Calculated properties

1. heavily beryllium-doped SiGe (F-43m, 1.5×10²¹ dopant atoms/cm³ on 6.25% of the germanium sites), ordered alloy, periodic dopants in charge state q = 0, undoped lattice parameters from r2SCAN, w/o SOC: LAK on r2SCAN geometries (remark: not checked against measurements) E<sub>c</sub>(L) − E<sub>CBM</sub> in the undoped host 0.450 eV, shift of the L-point conduction band valley relative to E<sub>C</sub> after doping 0.035 eV
2. heavily sulfur-doped GaP (F-43m, 1.5×10²¹ dopant atoms/cm³ on 6.25% of the phosphorus sites), periodically repeated neutral dopants, lattice constants fixed at the undoped r2SCAN values, no SOC: TASK on r2SCAN geometries (remark: not checked against measurements) E<sub>c</sub>(L) − E<sub>CBM</sub> in the undoped host 0.239 eV, shift of the L-point conduction band valley relative to E<sub>C</sub> after doping -0.003 eV, CBM-referenced Gamma-valley energy of the dopant-free host 0.808 eV, doping-induced shift of the Γ valley relative to the conduction band edge -0.159 eV